{"compound": "cesium hexafluoroaurate(V)", "space_group": "R-3m", "system": "(11-20) slab, 4.0 Å film", "method": "HSE12", "ionization potential [eV]": 10.74}
{"compound": "γ-TeO2", "space_group": "P212121", "system": "(100) surface, 6.4 Å film", "method": "PBEsol", "ionization potential [eV]": 6.39}
{"compound": "Ga3NPAs", "space_group": "Imm2", "system": "(100) slab, 3.7 Å film", "method": "MGGAC", "ionization potential [eV]": 5.27}
{"compound": "MnNaRb2F6", "space_group": "I4/mmm", "system": "(100) slab, 5.9 Å film", "method": "HISS", "ionization potential [eV]": 8.00}
{"compound": "TiHf2S4Se2", "system": "freestanding sheet", "method": "PBEsol", "ionization potential [eV]": 5.66}
{"compound": "Al3InP2As2", "space_group": "Cm", "system": "(010) slab, 6.0 Å film", "method": "HSE06", "ionization potential [eV]": 5.86}
{"compound": "Ge2PtSe2Te2", "system": "freestanding sheet", "method": "r2SCAN", "ionization potential [eV]": 5.72}
{"compound": "In2S3", "space_group": "R-3c", "system": "(10-10) surface, 3.8 Å film", "method": "HSE06", "ionization potential [eV]": 7.09}